Calculated properties

## (100)-oriented Ta2AlScO8 surface (Cmmm, #65), 9.7 Å film
DFT (PBEsol) results
surface energy: 2.36 J/m²

## ordered Hf0.4Zr0.6S1.4Se0.6, hafnium-site vanadium (next to 2 S and 4 Se) in a sheet, 1 in 4
DFT (r2SCAN) results
substitution energy: 2.72 eV

## In5Ga3 (Fmmm)
DFT (r2SCAN) results
density of states within about 0.4 eV of the Fermi level: 0.411 states/eV per atom

## Pd6Au5In (Immm), (001) surface, 6.2 Å film
r2SCAN+SOC results
remark: doubtful: the k-mesh, or the interpolation on it, may be too coarse
work function: 5.14 eV

## Pb6STe4Se (Cm, #8)
DFT (r2SCAN) results
remark: doubtful: the cells may differ in a second way, such as a distortion that only some of them made, so their differences needn't come from the stated change
volume: 32.5 Å³ per atom

## monoclinic barium bismuthate (C2/m, #12)
hybrid DFT (HSE06) results
mean distance from Ba to its 5 nearest neighbours: 2.785 Å

## Pt3Co3WTi (P-4m2, #115)
DFT (r2SCAN) results
computed band gap: 0.00 eV

## rock-salt magnesium selenide, Ca_Mg defect, 1 in 27
hybrid DFT (HSE06) results
substitution energy: -1.36 eV

## InGaAlP3 (P21), neutral P vacancy (next to 1 Al, 2 Ga and 1 In), 24-atom cell
DFT-LDA results
remark: doubtful
net spin moment of the cell: 0.000 μB
largest spin moment on one atom: 0.000 μB

## In2Cu4TiMg (P4/mmm, #123), V_In^{×} defect (site 1 of 2), 32-atom cell, from the pure elements
DFT (PBEsol) results
formation energy: 1.72 eV

## (001)-oriented Ni4CaSi6 surface (I-42m, #121), 12.6 Å film
hybrid DFT (HSE06) results
computed band gap: 0.00 eV

## Al7Rh2Ru5 (P2/m, #10), Zn_Al defect (site 3 of 4), 1 in 14
DFT (r2SCAN) results
density of states within about 0.4 eV of the Fermi level: 0.610 states/eV per atom